Computed values

crystal  space group  case  theory  remark  result
Hf$_4$MgC$_2$As  P-6m2  +1.6% [0001] uniaxial strain  TASK  -  DOS near E$_F$ (about ±0.2 eV) 0.436 states/eV per atom
PaAsTe  P4/nmm  -  HSE06  -  DOS near E$_F$ (about ±0.2 eV) 0.692 states/eV per atom
YNiCuZn  R3m  -1% [11-20] uniaxial strain  PBEsol  -  DOS near E$_F$ (about ±0.2 eV) 0.560 states/eV per atom; Fermi-surface average of v$_F$ 5.182 10⁵ m/s; total energy per atom referenced to zero strain 0.627 meV/atom; uniaxial stress σ (positive in tension) -1.242 GPa
HfNbSe$_3$Te  P3m1  -  vdW-DF2  -  DOS near E$_F$ (about ±0.2 eV) 0.553 states/eV per atom
Ti$_2$InN  R3m  (11-20) biaxial strain, ε = -4.5%  rSCAN  -  DOS near E$_F$ (about ±0.2 eV) 0.492 states/eV per atom; Fermi-surface average of v$_F$ 3.068 10⁵ m/s
NiPt$_3$  P4/mmm  -  PBEsol  not the ground state  DOS near E$_F$ (about ±0.2 eV) 1.612 states/eV per atom; Fermi-surface average of v$_F$ 3.188 10⁵ m/s; spin polarization P close to the Fermi level -17.03 %; largest on-site spin moment 0.662 μ_B; orbital magnetic moment μ$_L$ of the most magnetic species 0.011 μ_B
Mg$_2$GaO$_4$  I4/mmm  lattice fixed to that of Mg$_2$AlO$_4$  r2SCAN  -  DOS near E$_F$ (about ±0.2 eV) 0.677 states/eV per atom
CaLaSe2  P4/mmm  +1.5% biaxial strain in the (001) plane  PBEsol  -  DOS near E$_F$ (about ±0.2 eV) 0.360 states/eV per atom; Fermi-surface average of v$_F$ 6.774 10⁵ m/s; total energy per atom referenced to zero strain 5.788 meV/atom; average in-plane stress (tensile positive) 2.382 GPa
Ru$_7$Rh$_2$Ni  P3m1  (0001) biaxial strain, ε = -3%  r2SCAN  -  DOS near E$_F$ (about ±0.2 eV) 0.930 states/eV per atom; total energy per atom referenced to zero strain 53.09 meV/atom; average in-plane stress (tensile positive) -22.93 GPa
V$_3$GaC  Pm-3m  -  r²SCAN+SOC  -  DOS near E$_F$ (about ±0.2 eV) 0.757 states/eV per atom; largest on-site spin moment 0.976 μ_B; magnitude of the largest atomic orbital magnetic moment 0.020 μ_B
L10 TiIr  -  +1.6% [110] uniaxial strain  PBEsol  -  DOS near E$_F$ (about ±0.2 eV) 0.978 states/eV per atom; Fermi-surface average of v$_F$ 4.267 10⁵ m/s; total energy per atom referenced to zero strain 2.124 meV/atom; uniaxial stress σ (positive in tension) 3.147 GPa
Mn$_2$Co$_3$Si  P-3m1  -  WC  -  DOS near E$_F$ (about ±0.2 eV) 0.327 states/eV per atom; spin polarization P close to the Fermi level 99.74 %; largest on-site spin moment 2.842 μ_B
ZrGe  Pnma  at 2 GPa  optB86b-vdW  -  DOS near E$_F$ (about ±0.2 eV) 0.241 states/eV per atom
rock-salt HfN  Fm-3m  -  vdW-DF  -  DOS near E$_F$ (about ±0.2 eV) 0.321 states/eV per atom; Fermi-surface average of v$_F$ 10.50 10⁵ m/s
Mo$_2$NiAs  P2$_1$/m  -  optB86b-vdW  -  DOS near E$_F$ (about ±0.2 eV) 0.572 states/eV per atom
HfV2SiC4  P3m1  at 8 GPa  TPSS  -  DOS near E$_F$ (about ±0.2 eV) 0.625 states/eV per atom
In$_2$NBi  P3m1  -  HLE17  -  DOS near E$_F$ (about ±0.2 eV) 0.368 states/eV per atom
Co$_2$AgCuAl$_6$  P3m1  P = 3 GPa  r2SCAN  -  DOS near E$_F$ (about ±0.2 eV) 0.338 states/eV per atom
YCrRh$_6$  P4/mmm  lattice fixed to that of YCrPt$_6$  LDA  -  DOS near E$_F$ (about ±0.2 eV) 0.948 states/eV per atom; largest on-site spin moment 0.000 μ_B
Zr$_3$Ti$_3$GaBi$_2$  P-62m  (0001) biaxial strain, ε = +2.4%  BLYP  -  DOS near E$_F$ (about ±0.2 eV) 0.459 states/eV per atom
Ti2Cu3  I4/mmm  +1.5% shear strain between [001] and [100]  HSE06  -  DOS near E$_F$ (about ±0.2 eV) 0.407 states/eV per atom; spin polarization P close to the Fermi level -13.68 %; largest on-site spin moment 0.614 μ_B
GeBi$_2$Se$_2$Te$_2$  R-3m  -  r²SCAN+rVV10  -  DOS near E$_F$ (about ±0.2 eV) 0.397 states/eV per atom
Mo$_3$Pt$_2$Cu$_3$  R32  -  r2SCAN  -  DOS near E$_F$ (about ±0.2 eV) 0.510 states/eV per atom
SrMg$_2$Cu$_2$  I4/mmm  -  PBEsol  -  DOS near E$_F$ (about ±0.2 eV) 0.552 states/eV per atom; Voigt–Reuss–Hill shear modulus 19.67 GPa; isotropic Young's modulus in the Voigt–Reuss–Hill (VRH) scheme 51.80 GPa; C$_{11}$ 63.96 GPa; C$_{12}$ 38.54 GPa; C$_{13}$ 36.21 GPa
IrCu$_4$Al$_2$  R-3m  -  AM05  -  DOS near E$_F$ (about ±0.2 eV) 0.355 states/eV per atom
Au3Cu4Si  P4/mmm  at 3 GPa  rSCAN  -  DOS near E$_F$ (about ±0.2 eV) 0.279 states/eV per atom
YGe$_2$  Cmcm  -  r2SCAN  -  DOS near E$_F$ (about ±0.2 eV) 0.419 states/eV per atom
MnFeGe  Pmmn  -  LDA (VWN)  -  DOS near E$_F$ (about ±0.2 eV) 0.651 states/eV per atom; spin polarization P close to the Fermi level -40.94 %; largest on-site spin moment 2.742 μ_B
TiGa$_2$  Cmmm  -1.2% [010] uniaxial strain  r²SCAN-L  -  DOS near E$_F$ (about ±0.2 eV) 0.387 states/eV per atom
Ti$_3$NbB$_4$  R-3m  -  vdW-DF3-opt2  -  DOS near E$_F$ (about ±0.2 eV) 0.511 states/eV per atom
CrNi$_3$  Pmmm  (001) biaxial strain, ε = +0.5%  PBEsol  doubtful: the cells may be in different spin or electronic states, so their differences needn't come from the stated change  DOS near E$_F$ (about ±0.2 eV) 1.319 states/eV per atom
Ti$_2$Fe  I4/mmm  (110) biaxial strain, ε = +0.5%  r2SCAN  -  DOS near E$_F$ (about ±0.2 eV) 1.078 states/eV per atom; Fermi-surface average of v$_F$ 2.609 10⁵ m/s; total energy per atom referenced to zero strain 0.316 meV/atom; average in-plane stress (tensile positive) 1.117 GPa